DFT results

At the rev-vdW-DF2 level, the reaction Rh(acac)(cod)* → Rh(CH3C(O)CHC(CH2)O)(cod)* + H* on Rh(111) precovered with 5.7 CO per nm² (1.57 nm² cell, acac: acetylacetonate, cod: 1,5-cyclooctadiene) shows a C-H separation at the saddle point for the dissociating bond of 1.44 Å, a TS imaginary mode frequency with a frozen slab (absolute value) of 765 1/cm, a Bader charge on the adsorbate in the transition state (net) of 0.22 e and a zero-point energy correction to the forward activation energy of -0.15 eV.